GGA-PBEsol predicts that monoclinic silver indium tin antimonide Ag2InSnSb2 [No. 8] has a volume per atom of 23 Å³/atom.
DFT-LDA predicts that monoclinic CaClI [No. 12] (remark: doubtful: it includes the strain energy of another functional's geometry) has an energy of mixing ΔE_mix (reference states: CaI2 and CaCl2, both in space group R-3m) of 8.013 meV per atom.
PET-MAD-S 1.6 (machine-learned potential) gives Fr2KLaI6 [Fm-3m] an E_f of -1.9 eV/atom.
GAM predicts that tetragonal BrCs2F5KMo [No. 107] (-1.5% isotropic strain within the (001) plane) has a net magnetization of 0.3 μB/atom.